DFT results

r2SCAN predicts that Sr2BeSb2 (Cmc21) has a density of states within about 0.2 eV of the Fermi energy of 0.058 states/eV per atom.

rVV10 predicts that BN (P-6m2) has a lowest zone-centre optic mode frequency (negative when imaginary) of 47.03 cm-1.

r2SCAN predicts that FeIrPtV (Pmmm, #47) (remark: doubtful) has a lowest zone-centre optic mode frequency (negative when imaginary) of 93.99 cm-1.

DD-PBE0 gives Cl3FrInTl (Cmmm, #65) a computed band-gap energy of 4.13 eV.

TPSS predicts that Cd2Hg2SSeTe2 (Cmm2, #35) (remark: doubtful: it includes the strain energy of another functional's geometry) has a ΔE_f of -0.29 eV/atom.

LDA predicts that Se6SnTiZr (P3m1, #156) has a density of states within about 0.2 eV of the Fermi energy of 0.202 states/eV per atom.

PBEsol gives Au2GeS3 (Cc, #9) a computed min. direct gap of 0.322 eV.

HSE06 predicts that AlAs3In3N (Cm, #8) has a ΔE_f of -0.24 eV/atom.

WC predicts that C5Mo2W2Zr (P3m1, #156) has a computed band-gap energy of 0.00 eV.

HSE06 gives Se3Te2Zn5 (Imm2, #44) a V/N of 25.4 Å³ per atom.

SevenNet-0 (machine-learned potential) predicts that Sc2PbHfO6 (R3) (remark: without LO-TO splitting) has a top zone-centre optical mode of 620 cm-1.

LDA predicts that silyl bromide (SiH3Br) (Cmc21, #36) (under 1 GPa pressure) has a computed min. direct gap of 4.099 eV.

r2SCAN predicts that AlCaNi4 (F-43m, #216) has a theoretical density of 6.255 g/cm^3, a ⟨d_NN⟩ of 2.540 Å, a unit cell dimension a of 6.843 Å and a mean distance between the aluminum site and the 16 closest atoms of 2.866 Å.

HSE06 gives AcAg2BSSe3 (P1, #1) (remark: doubtful) a ΔE_f of -0.89 eV/atom.

LAK predicts that GeSe2Ta (P-6m2, #187) has a density of states within about 0.2 eV of the Fermi energy of 0.432 states/eV per atom and a ⟨v_F⟩ of 4.682 10⁵ m/s.

MACE-MPA-0 (machine-learned potential) predicts that TiZn4Zr (F-43m, #216) has a ΔE_f of -0.24 eV/atom.

PBEsol predicts that In2NiRh (Fm-3m, #225) has a computed band-gap energy of 0.00 eV.

HSEsol predicts that Ni2Pt7 (P-31m, #162) has a computed band-gap energy of 0.00 eV.

r2SCAN gives Au4GaSc2Zn (P4/mmm, #123) (fixed Sc2Rh4ZnGa cell) a computed band-gap energy of 0.00 eV.

r2SCAN+D4 gives BaMg2As2O8 (R-3) (remark: without LO-TO splitting) a top zone-centre optical mode of 913 cm-1.

HSE06 gives Ag2GeLa2Mg2Si3 (C2, #5) a ΔE_f of -0.53 eV/atom.

LDA gives RuTi2W (Fm-3m, #225) a density of states within about 0.2 eV of the Fermi energy of 0.874 states/eV per atom and a ⟨v_F⟩ of 5.214 10⁵ m/s.

PBEsol gives Co3NbRu3Ta (P4mm, #99) (remark: doubtful: the average over energy may be far from the value at the Fermi level itself, and can even change the other way) a density of states within about 0.2 eV of the Fermi energy of 1.079 states/eV per atom.

r2SCAN+D3(BJ) gives BaHMgP (P63mc, #186) (ε_biax = -1% in the (0001) plane) a V/N of 22.4 Å³ per atom.